When BeGa₂Te₄ (space group I4̄, tetragonal) is calculated with r2SCAN, the μ_n from AMSET at 300 K and 10¹⁹ electrons/cm³ is 134 cm2/V·s.